Computed values

MoWZr2C4 in #10, neutral V_Zr (site 1 of 2), 32-atom supercell, referenced to the pure elements by DFT (PBEsol) → E_f 5.6 eV
In2SiO5 in P-1, neutral Si vacancy (site 1 of 2), 32-atom cell, from the pure elements by SevenNet-0 (machine-learned potential) → E_f 14.5 eV
AgCo4Se8 in #119, neutral V_Se (3-fold site), 26-atom supercell, referenced to the pure elements by DFT (PBEsol) → E_f 1.9 eV
Ca3LaY3Te8 in R-3m, neutral Te-on-Ca antisite, 30-atom cell, from the pure elements by r2SCAN+D3(BJ)-ATM (remark: doubtful: the cell, or its vacuum, may be too small for this result) → E_f 3.2 eV
Al4AuSrGe2 in #166, neutral V_Sr, 32-atom supercell, referenced to the pure elements by DFT (PBEsol) → E_f 3.3 eV
Cu3Pd7 in #12, neutral V_Pd (site 2 of 4), 30-atom cell, Pd-rich growth conditions by DFT-LDA (remark: doubtful: it includes the strain energy of another functional's geometry) → E_f 2.0 eV
IrPt2Ni3Al6 in P4mm, neutral Ni vacancy (next to 8 Al), 48-atom cell, from the pure elements by r2SCAN+rVV10 → E_f 1.1 eV
LuFr3F6 in #87, neutral V_F (6-fold site), 30-atom supercell, referenced to the pure elements by DFT (PBEsol) (remark: doubtful) → E_f 6.1 eV